First-principles data

Calculations on the initial uptake of MoCl5 after the inhibitor (dimethylamino)trimethylsilane (100 Pa; a layer with a one-molecule gap in each cell wherever it stays) on amorphous Si₃N₄ with 4.3 NH₂ and 4.3 NH per 100 Å² versus amorphous SiO₂ with 4.1 OH per 100 Å² (precursor at 10 Pa) with transition-state theory on HSE06-D3(BJ)//r²SCAN+rVV10 (no better than guessing on published processes) (remark: r2SCAN+rVV10 missed its lab check on sticking probabilities; first steps on ideal surfaces, not a film's selectivity; one patch of a glass that a learned potential made; the slab has a lower form; this approach missed its lab check on selectivity) yield a base-10 logarithm of the uptake rate on Si₃N₄ normalized to that on SiO₂ at 250 °C of 6.4.